Simulation summary

Compound  Space group  Case  Method  Remark  Result
Ga2O3 in the amorphous state  -  Ga atom (neighbours O at 1.88, 1.90 and 1.92 Å; H at 1.71 Å; nearest metal Ga at 3.10 Å; 1.71 Å from the defect) at an O vacancy holding one H (charge 0; as H on metal; the missing O was bonded to 3 Ga; nearest metals Ga at 1.8 Å, Ga at 1.8 Å, Ga at 1.9 Å, Ga at 3.1 Å and Ga at 3.7 Å)  LAK on r2SCAN geometries  not checked against measurements; a learned potential made the glass; the isotropic part lacks core polarization; this form is never the stable one in HSE06  isotropic hyperfine coupling a_iso of gallium-69 213 MHz; smallest-magnitude principal value of the ⁶⁹Ga hyperfine tensor 192 MHz; principal value of A(⁶⁹Ga) with the second-largest magnitude 194 MHz; largest-magnitude ⁶⁹Ga A-tensor principal component 253 MHz
4H-SiC  P63mc  Zr on C's site, on the 2a site with 4 Si neighbours at a mean 1.89 Å  DFT-HSE06  less sure for a partly filled d or f shell; the host's gap may be too narrow  E(3+/2+) - E_VBM 0.84 eV; E_CBM - E(3+/2+) 2.30 eV; E(2+/+) - E_VBM 1.64 eV; E_CBM - E(2+/+) 1.50 eV; E(+/0) - E_VBM 2.42 eV; E_CBM - E(+/0) 0.72 eV